First-principles data

HSE06 ΔSCF on r²SCAN geometries run on amorphous InGaZnO4 generated with a cooling rate of 270 K/ps, In atom (with a share of the trapped electrons; neighbours O at 2.09, 2.23, 2.31 and 2.59 Å; nearest metal Zn at 2.50 Å; 4.33 Å from the defect) at interstitial H (charge -1; as a hydroxyl; nearest metals Ga at 2.5 Å, Zn at 2.6 Å, Ga at 2.6 Å, In at 2.8 Å and Ga at 3.0 Å) (remark: not checked against measurements; a learned potential made the glass; metals trap two of the electrons, and in HSE06 such forms are almost never as stable as charge +1; includes a lasting rearrangement of the glass; without the cell's charged background, about 0.2 eV higher per unit of positive charge) finished: XPS chemical shift ΔE_b of the In 3d level relative to its mean in the defect-free film = -0.47 eV
LAK ΔSCF on r²SCAN geometries run on In-Ga-O in the amorphous phase (In:Ga at. ratio 1:1), In atom (neighbours O at 2.13, 2.13, 2.24, 2.30 and 2.37 Å; H at 1.88 Å; nearest metal In at 3.15 Å; 1.88 Å from the defect) at an O vacancy holding one H (charge +1; as H on metal; the missing O was bonded to 2 In and 1 Ga; nearest metals In at 1.8 Å, In at 2.0 Å, Ga at 2.8 Å, In at 3.6 Å and Ga at 3.7 Å) (remark: not checked against measurements; a learned potential made the glass; includes a lasting rearrangement of the glass; without the cell's charged background, about 0.2 eV higher per unit of positive charge) finished: XPS chemical shift ΔE_b of the In 3d level relative to its mean in the defect-free film = -0.15 eV
r²SCAN ΔSCF on HSE06 geometries run on bilayer of a-HfO2 on top of a-InGaZnO4, In atom (bonded to 5 O at 2.09 to 2.21 Å; 2.5 Å from the defect's centre; 3.7 Å into the amorphous InGaZnO4 from the interface) at interstitial H (charge +1; 5.8 Å into the amorphous InGaZnO4 from the interface) in a stack (remark: atoms' shifts narrowly missed their lab check; one small model of the interface; includes a wider rearrangement of the stack) finished: E_B(In 3d, with defect) − E_B(In 3d, same atom without defect) = 0.36 eV
LAK ΔSCF on r²SCAN geometries run on amorphous In-Ga-Zn oxide (In:Ga:Zn = 4:1:1), In atom (neighbours O at 2.02, 2.11 and 2.21 Å; H at 1.75 Å; nearest metal In at 3.19 Å; 1.75 Å from the defect) at an O vacancy holding one H (charge -1; as H on metal; the missing O was bonded to 3 In and 1 Ga; nearest metals In at 2.2 Å, In at 2.2 Å, Ga at 2.6 Å, In at 2.9 Å and In at 3.0 Å) (remark: not checked against measurements; a learned potential made the glass; metals trap two of the electrons, and in HSE06 such forms are almost never as stable as charge +1; includes a lasting rearrangement of the glass; without the cell's charged background, about 0.2 eV higher per unit of positive charge) finished: XPS chemical shift ΔE_b of the In 3d level relative to its mean in the defect-free film = 0.22 eV
LAK ΔSCF on r²SCAN geometries run on amorphous In-Ga-Zn oxide (In:Ga:Zn = 2:3:1), In atom (neighbours O at 2.06, 2.10, 2.14, 2.33 and 2.54 Å; nearest metal Ga at 3.12 Å; 3.83 Å from the defect) at an O vacancy (charge +2; the missing O was bonded to 2 In, 1 Ga and 1 Zn; nearest metals Ga at 1.7 Å, Zn at 2.1 Å, In at 2.4 Å, In at 2.5 Å and In at 3.5 Å) (remark: not checked against measurements; a learned potential made the glass; includes a lasting rearrangement of the glass; without the cell's charged background, about 0.2 eV higher per unit of positive charge) finished: XPS chemical shift ΔE_b of the In 3d level relative to its mean in the defect-free film = 0.92 eV
r²SCAN ΔSCF run on amorphous In-Ga-Zn-O (In:Ga:Zn = 5:1:6), In atom (with a share of the trapped electrons; neighbours O at 2.10, 2.10 and 2.13 Å; nearest metal Ga at 2.59 Å; 1.78 Å from the defect) at an O vacancy (charge 0; the missing O was bonded to 2 In and 1 Ga; nearest metals Ga at 1.5 Å, In at 1.8 Å, Zn at 3.2 Å, In at 3.3 Å and Zn at 3.4 Å) (remark: not checked against measurements; a learned potential made the glass; includes a lasting rearrangement of the glass) finished: XPS chemical shift ΔE_b of the In 3d level relative to its mean in the defect-free film = -0.52 eV
HSE06 ΔSCF on r²SCAN geometries run on amorphous In-Ga-Zn-O (In:Ga:Zn = 10:1:1), In atom (with a share of the trapped electrons; neighbours O at 2.14, 2.14, 2.15 and 2.16 Å; nearest metal In at 3.13 Å; 1.84 Å from the defect) at an O vacancy (charge 0; the missing O was bonded to 3 In; nearest metals In at 1.8 Å, In at 2.3 Å, In at 2.3 Å, In at 3.1 Å and In at 3.6 Å) (remark: not checked against measurements; a learned potential made the glass; it may ionize in a larger cell) finished: XPS chemical shift ΔE_b of the In 3d level relative to its mean in the defect-free film = -0.85 eV
HSE06 ΔSCF on r²SCAN geometries run on amorphous In-Ga-Zn-O (In:Ga:Zn = 3:2:1), In atom (with a share of the trapped electrons; neighbours O at 2.13, 2.21 and 2.46 Å; nearest metal Ga at 2.89 Å; 3.28 Å from the defect) at interstitial H (charge -1; as a hydroxyl; nearest metals Ga at 2.4 Å, Zn at 2.6 Å, In at 2.7 Å, Ga at 2.8 Å and In at 2.9 Å) (remark: not checked against measurements; a learned potential made the glass; it may ionize in a larger cell; metals trap two of the electrons, and in HSE06 such forms are almost never as stable as charge +1; without the cell's charged background, about 0.2 eV higher per unit of positive charge) finished: XPS chemical shift ΔE_b of the In 3d level relative to its mean in the defect-free film = -0.46 eV
r²SCAN ΔSCF run on amorphous In-Ga-Zn oxide (In:Ga:Zn = 3:1:2), In atom (with a share of the trapped electrons; neighbours O at 2.08, 2.12, 2.19, 2.20 and 2.34 Å; nearest metal Ga at 3.07 Å; 2.19 Å from the defect) at an O vacancy holding one H (charge -1; as H on metal; the missing O was bonded to 3 In; nearest metals In at 1.5 Å, In at 2.2 Å, Ga at 2.5 Å, In at 2.7 Å and In at 3.5 Å) (remark: not checked against measurements; a learned potential made the glass; it may ionize in a larger cell; metals trap two of the electrons, and in HSE06 such forms are almost never as stable as charge +1; includes a lasting rearrangement of the glass; without the cell's charged background, about 0.2 eV higher per unit of positive charge) finished: XPS chemical shift ΔE_b of the In 3d level relative to its mean in the defect-free film = -0.17 eV
HSE06 ΔSCF on r²SCAN geometries run on In-Zn-O in the amorphous phase (In:Zn at. ratio 1:3), In atom (with a share of the trapped electrons; neighbours O at 2.20, 2.25, 2.26, 2.27 and 2.38 Å; nearest metal Zn at 2.72 Å; 2.13 Å from the defect) at an O vacancy holding one H (charge -1; as H on metal; the missing O was bonded to 1 In and 3 Zn; nearest metals Zn at 1.5 Å, Zn at 2.0 Å, Zn at 2.1 Å, In at 2.1 Å and In at 3.5 Å) (remark: not checked against measurements; a learned potential made the glass; it may ionize in a larger cell; metals trap two of the electrons, and in HSE06 such forms are almost never as stable as charge +1; without the cell's charged background, about 0.2 eV higher per unit of positive charge) finished: XPS chemical shift ΔE_b of the In 3d level relative to its mean in the defect-free film = -0.43 eV
HSE06 ΔSCF on r²SCAN geometries run on amorphous In-Ga-Zn oxide (In:Ga:Zn = 4:2:3), In atom (neighbours O at 2.12, 2.12, 2.22, 2.23 and 2.41 Å; H at 1.78 Å; nearest metal Ga at 3.33 Å; 1.78 Å from the defect) at an O vacancy holding two H (charge 0; as two H on metals; the missing O was bonded to 3 In; nearest metals In at 2.0 Å, In at 2.2 Å, In at 2.3 Å, Ga at 3.0 Å and Zn at 3.1 Å) (remark: not checked against measurements; a learned potential made the glass) finished: XPS chemical shift ΔE_b of the In 3d level relative to its mean in the defect-free film = 0.00 eV
HSE06 ΔSCF on r²SCAN geometries run on amorphous In-Ga-Zn-O (In:Ga:Zn = 2:1:1), In atom (neighbours O at 2.11, 2.15, 2.17, 2.23, 2.36 and 2.47 Å; nearest metal Ga at 3.12 Å), pristine structure from quench run 3 (remark: not checked against measurements; a learned potential made the glass) finished: XPS chemical shift ΔE_b of the In 3d level relative to its mean in the defect-free film = 0.22 eV
LAK ΔSCF on r²SCAN geometries run on amorphous In-Ga oxide (In:Ga = 3:1), In atom (with a share of the trapped electrons; neighbours O at 2.14, 2.18, 2.23 and 2.35 Å; nearest metal Ga at 2.70 Å; 3.79 Å from the defect) at an O vacancy holding one H (charge -1; as H on metal; the missing O was bonded to 1 In and 2 Ga; nearest metals Ga at 1.8 Å, In at 2.0 Å, Ga at 2.7 Å, Ga at 3.0 Å and Ga at 3.5 Å) (remark: not checked against measurements; a learned potential made the glass; it may ionize in a larger cell; metals trap two of the electrons, and in HSE06 such forms are almost never as stable as charge +1; without the cell's charged background, about 0.2 eV higher per unit of positive charge) finished: XPS chemical shift ΔE_b of the In 3d level relative to its mean in the defect-free film = -0.54 eV
HSE06 ΔSCF on r²SCAN geometries run on amorphous In-Ga-Zn-O (In:Ga:Zn = 1:1:4), In atom (with a share of the trapped electrons; neighbours O at 2.15, 2.17, 2.27, 2.36 and 2.53 Å; nearest metal In at 2.90 Å; 3.18 Å from the defect) at interstitial H (charge -1; as a hydroxyl; nearest metals Zn at 2.2 Å, Zn at 2.7 Å, In at 2.7 Å, Zn at 2.7 Å and Zn at 2.8 Å) (remark: not checked against measurements; a learned potential made the glass; it may ionize in a larger cell; metals trap two of the electrons, and in HSE06 such forms are almost never as stable as charge +1; without the cell's charged background, about 0.2 eV higher per unit of positive charge) finished: XPS chemical shift ΔE_b of the In 3d level relative to its mean in the defect-free film = -0.67 eV
LAK ΔSCF on r²SCAN geometries run on amorphous In2O3, In atom (with a share of the trapped electrons; neighbours O at 2.12, 2.16, 2.21, 2.35 and 2.63 Å; nearest metal In at 3.11 Å; 2.0 Å from the defect) at an O vacancy (charge 0; the missing O was bonded to 4 In; nearest metals In at 2.0 Å, In at 2.0 Å, In at 2.4 Å, In at 2.7 Å and In at 4.0 Å) (remark: not checked against measurements; a learned potential made the glass; it may ionize in a larger cell) finished: XPS chemical shift ΔE_b of the In 3d level relative to its mean in the defect-free film = -0.40 eV
PBEsol ΔSCF on HSE06 geometries run on non-crystalline Al2O3 on (001)-oriented In2O3 in the bixbyite structure, In atom (bonded to 5 O at 2.08 to 2.25 Å; 2.5 Å from the defect's centre; 0.7 Å into the bixbyite In2O3 from the interface) at an O vacancy with added 2 F (charge 0; 0.8 Å into the amorphous Al2O3 from the interface) in a stack (remark: atoms' shifts narrowly missed their lab check; one small model of the interface; includes a wider rearrangement of the stack) finished: E_B(In 3d, with defect) − E_B(In 3d, same atom without defect) = 0.33 eV, In 3d initial-state shift referenced to the same atom without the defect = 0.32 eV, final-state component of the In 3d CLS vs. the same atom in the defect-free cell = 0.01 eV